When WAl4 (P1, #1) is calculated with AM05, the DOS near E_F (about ±0.4 eV) is 0.334 states/eV per atom.
We ran HISS+SOC on the (001) surface of LuInO3 (Pnma) (10.8 Å film) and found that its calculated band gap is 3.90 eV.
When a (001)-oriented surface of protactinium tetrachloride (PaCl4) (I41/amd, #141) (film thickness 11.2 Å) is calculated with TASK, the net magnetic moment μ is 0.20 μB/atom.
When silicon-site rhodium (Rh_Si) in wurtzite-derived beryllium silicon nitride (substituted fraction x = 1/8) is calculated with DFT (r2SCAN), the total spin moment m_s of the cell is 1 μB and the largest local magnetic moment (spin contribution) is 0.437 μB.
When Ni2SnAs (Pmmn) is calculated with DFT-PBEsol, the DOS near E_F (about ±0.2 eV) is 0.545 states/eV per atom, the isotropic shear modulus μ (Hill approximation) is 50.86 GPa, the isotropic Young's modulus in the Voigt–Reuss–Hill (VRH) scheme is 136.3 GPa, the VRH Poisson's ratio is 0.340, the longitudinal acoustic velocity (polycrystalline average) is 4.967 km s⁻¹ and the shear sound speed (polycrystalline) is 2.445 km s⁻¹.
When a (100)-oriented SrV3O8 surface (C2/m, #12) (film thickness 12.9 Å) is calculated with SOGGA, the net magnetic moment μ is 0.08 μB/atom.
When a (010) slab of TiPd (≈11-Å-thick layer with the outermost Pd substituted by Pt, indices in the ordered crystal's lattice basis) is calculated with DFT-PBEsol, the work function Φ is 4.32 eV.
When a (010) slab of Hf2Co2Zn (≈10-Å-thick layer with the outermost Co substituted by Fe, indices in the ordered crystal's lattice basis) is calculated with hybrid DFT (HSE06), the calculated band gap is 0.00 eV.
We ran hybrid DFT (HSE06) on the (001) surface of TiTaSn (I4/mmm) (7.3 Å film) and found that its calculated band gap is 0.00 eV.
We ran MS-B86bl on Y3Pd3Si2Ge (P-62m) and found that its calculated band gap is 0.00 eV.
We ran hybrid DFT (HSE06) on a neutral tungsten vacancy (V_W) in WPt6Ni (P4/mmm, #123) (supercell of 32 atoms) and found that its DOS near E_F (about ±0.4 eV) is 0.570 states/eV per atom, its spin polarization near the Fermi level is -19.81 %, its total spin moment m_s of the cell is 9.346 μB and its largest local magnetic moment (spin contribution) is 1.086 μB.
We ran DFT (LDA) on a (100)-oriented SrPdCuGe2 surface (I-4m2, #119) (film thickness 4.3 Å) and found that its work function Φ is 3.78 eV.
When Ru3Rh5 (Pmm2, #25) is calculated with DFT-PBEsol, the ΔH_f is 0.01 eV/atom.
When indium-site lead (Pb_In) (12-fold site) in LaAuIn5 (P4/mmm, #123) (substituted fraction x = 1/20) is calculated with DFT (r2SCAN) (remark: doubtful), the substitutional energy is 0.14 eV.
We ran DFT (LDA) on a (110)-oriented thortveitite-type scandium pyrogermanate surface (C2/m, #12) (film thickness 15.4 Å) and found that its electron affinity χ is 3.56 eV.
We ran DFT (r2SCAN) on a (010) slab of Sr2PtI (≈9-Å-thick layer with the outermost I substituted by Br, indices in the ordered crystal's lattice basis) and found that its work function Φ is 2.35 eV.